When a Ti atom (in C11H19O2Ti; bonded to 2 O and 5 C, and to O of the surface) of the adsorbed product of the step O-Ti(C5Me5)(OMe)2* + H2O → O-Ti(C5Me5)(OH)(OMe)* + MeOH (earlier: Ti(C5Me5)(OMe)3 binds at O-H and loses OMe as MeOH) on surface-hydroxylated anatase TiO₂(001) (4.7 OH_t/nm²) (adsorbed at an areal density of 0.78/nm²) is calculated with r²SCAN ΔSCF on r²SCAN+rVV10 geometries (remark: not checked against measurements; the real surface's full reconstruction is left out; the product may have lower forms; less sure for a transition metal in a compound), the core-level Ti 2p3/2 binding-energy shift (relative to Ti bonded to 3 O and 5 C in gaseous Ti(C5Me5)(OMe)3) is 0.96 eV, the initial-state part of the Ti 2p3/2 shift (relative to Ti bonded to 3 O and 5 C in gaseous Ti(C5Me5)(OMe)3) is 1.97 eV and the final-state (screening) part of the Ti 2p3/2 shift (relative to Ti bonded to 3 O and 5 C in gaseous Ti(C5Me5)(OMe)3) is -1.01 eV.

We ran PBEsol ΔSCF on r²SCAN+rVV10 geometries on a surface Ti atom (bonded to 5 N, and to Co and C of the adsorbate; 0.3 Å above the adsorbate-free surface's top heavy atom) beside the adsorbed product of the step CoCp(CO)2 → Co(C5H5)(CO)* + CO* on clean TiN(100) surface (adsorbed at an areal density of 0.86/nm²) (remark: its lab check passed, but had no case like this; the product may have lower forms) and found that its core-level Ti 2p3/2 binding-energy shift (relative to the substrate's own line) is 0.29 eV.

When a surface Ti atom (bonded to 5 Si, and to Br of the adsorbate; 0.1 Å above the adsorbate-free surface's top heavy atom) beside adsorbed atomic Br on clean C54-TiSi₂(001) (adsorbed at an areal density of 0.64/nm²) is calculated with r²SCAN ΔSCF on r²SCAN+rVV10 geometries (remark: its lab check passed, but had no case like this; the thin slab distorts; the surface is metastable, as it has a lower form; includes a rearrangement of the slab; a bond of the surface opens), the core-level Ti 2p3/2 binding-energy shift (relative to the substrate's own line) is 0.83 eV, the initial-state part of the Ti 2p3/2 shift (relative to the substrate's own line) is 1.19 eV and the final-state (screening) part of the Ti 2p3/2 shift (relative to the substrate's own line) is -0.36 eV.